Computed values

Formula & Space group & Method & Remark & Result \\
\hline
hexagonal Ni2In & P63/mmc & LDA & doubtful: the average over energy may be far from the value at the Fermi level itself, and can even change the other way & density of states within about 0.2 eV of the Fermi level 0.608 states/eV per atom \\
Li2PtGa intermetallic & F-43m & WC & - & density of states within about 0.2 eV of the Fermi level 0.348 states/eV per atom; mean Fermi velocity 8.446 10⁵ m/s \\